Simulation summary

Calculations on Co₃NiSi₈ in Cmmm (uniaxial strain ∥ [100]: +2%, transverse dimensions constant) with GGA-PBE yield a density of states within about 0.4 eV of the Fermi level of 0.292 states/eV per atom, an energy relative to the unstrained cell of 4.188 meV/atom and a uniaxial stress, positive in tension of 5.451 GPa.
Calculations on Ta3NbCo8 in R3m (+1.5% biaxial strain in the (0001) plane) with GGA-PBE yield a density of states within about 0.4 eV of the Fermi level of 1.522 states/eV per atom, a spin polarisation near the Fermi level of -11.89 %, a largest spin moment on one atom of 0.487 μB, an energy relative to the unstrained cell of 7.606 meV/atom and a mean in-plane stress, positive in tension of 6.432 GPa.
With r2SCAN+D3(BJ)-ATM, we obtain for PdAu4Cu3Sn4 in C2/m a density of states within about 0.4 eV of the Fermi level of 0.311 states/eV per atom.
Calculations on TiVW₂N₂ in C2 with LDA yield a density of states within about 0.4 eV of the Fermi level of 0.452 states/eV per atom.
Calculations on Nb₈CN₇ in C2/m (-0.5% strain applied along the [100] axis) with optB88-vdW yield a density of states within about 0.4 eV of the Fermi level of 0.283 states/eV per atom.
Calculations on rock-salt TiN in Fm-3m with LDA yield a density of states within about 0.4 eV of the Fermi level of 0.402 states/eV per atom.
Calculations on Ta₃NbN₄ in C2/c with GGA-PBE yield a density of states within about 0.4 eV of the Fermi level of 0.168 states/eV per atom.
With LDA, we obtain for WMoAl₁₀ in P312 (-0.5% strain applied along the [11̄00] axis) a density of states within about 0.4 eV of the Fermi level of 0.195 states/eV per atom.
With PBE+D3(BJ), we obtain for MoReS₄ in P3̄m1 (under an applied pressure of 4 GPa) a density of states within about 0.4 eV of the Fermi level of 0.423 states/eV per atom.
With GGA-PBE, we obtain for RhCo₆Ni₅ in P3m1 (uniaxial strain ∥ [0001]: +1.6%, transverse dimensions constant) a density of states within about 0.4 eV of the Fermi level of 1.189 states/eV per atom, a spin polarisation near the Fermi level of -60.33 %, a largest spin moment on one atom of 1.775 μB, an energy relative to the unstrained cell of 3.393 meV/atom and a uniaxial stress, positive in tension of 5.751 GPa.
Calculations on ZnTe in Cmcm (in the MnTe lattice) with GGA-PBEsol (remark: doubtful) yield a density of states within about 0.4 eV of the Fermi level of 0.247 states/eV per atom.
With r2SCAN+D3(BJ), we obtain for Nb₃AlC₂ in P6₃/mmc (ε_biax = +1% in the (0001) plane) a density of states within about 0.4 eV of the Fermi level of 0.296 states/eV per atom.
Calculations on TaWMo₂Se₈ in Pmm2 (ε_biax = +1.2% in the (010) plane) with optB88-vdW (remark: doubtful) yield a density of states within about 0.4 eV of the Fermi level of 0.266 states/eV per atom.
With TPSS, we obtain for HfCrN₂ in P6̄ (remark: not the ground state; doubtful) a density of states within about 0.4 eV of the Fermi level of 0.453 states/eV per atom.
Calculations on PbRu3O8 in Cmmm (-1.5% biaxial strain in the (001) plane) with GGA-PBEsol yield a density of states within about 0.4 eV of the Fermi level of 0.560 states/eV per atom.
Calculations on klockmannite CuSe with rVV10 yield a density of states within about 0.4 eV of the Fermi level of 0.338 states/eV per atom.
Calculations on In₄Sb₂STe₈ in C2/m (in the Bi₄Sb₂STe₈ lattice) with rVV10 (remark: doubtful) yield a density of states within about 0.4 eV of the Fermi level of 0.239 states/eV per atom.
With LDA, we obtain for NbMo₃Se₈ in Pmm2 (remark: doubtful) a density of states within about 0.4 eV of the Fermi level of 0.275 states/eV per atom.
Calculations on Au4NiAgSn6 in P3m1 with GGA-PBEsol yield a density of states within about 0.4 eV of the Fermi level of 0.386 states/eV per atom.
Calculations on Ti5Si3 in P63/mcm with optB86b-vdW (remark: doubtful: the average over energy may be far from the value at the Fermi level itself, and can even change the other way) yield a density of states within about 0.4 eV of the Fermi level of 0.695 states/eV per atom.
Calculations on Be₅Fe₂Al₄ in C2/m (biaxially strained by +2.4% in the (001) plane, cell otherwise fixed) with GGA-PBE yield a density of states within about 0.4 eV of the Fermi level of 0.394 states/eV per atom, an energy relative to the unstrained cell of 12.84 meV/atom and a mean in-plane stress, positive in tension of 7.236 GPa.
With GGA-PBEsol, we obtain for RbNi₄In₆ in P6̄m2 a density of states within about 0.4 eV of the Fermi level of 0.511 states/eV per atom.
Calculations on Chevrel-phase NaMo₆Se₈ with r2SCAN+rVV10 yield a density of states within about 0.4 eV of the Fermi level of 0.488 states/eV per atom.
With LAK, we obtain for AuNi2 in I4/mmm (spins alternating (100) planes) (remark: doubtful) a density of states within about 0.4 eV of the Fermi level of 0.930 states/eV per atom.